Compound	Space group	Case	Theory	Remark	Result	experiment
MgO	Fm-3m	(001) surface, 8.5 Å film	r²SCAN	doubtful: it includes the strain energy of another functional's geometry	surface energy γ 1.16 J m⁻²	surface energy = 1.2 J/m² ((001) face, extrapolated to 0 K)
beta-Ga2O3	C2/m, monoclinic	(100) surface, 17.9 Å thin film	GGA-PBE	doubtful: it includes the strain energy of another functional's geometry	surface energy γ 0.40 J m⁻²	-
HfTi2	C2/m, monoclinic	(100) surface, 21.2 Å thin film	LDA	-	E_vac − E_F 3.14 eV	-
ordered W0.5Mo0.5N	P3m1, trigonal	(11-20) surface, 8.7 Å thin film	GGA-PBEsol	-	mean nearest-neighbour (NN) spacing 1.979 Å; z_max − z_min of the slab's atomic positions 7.583 Å; shortest interatomic distance 1.920 Å	-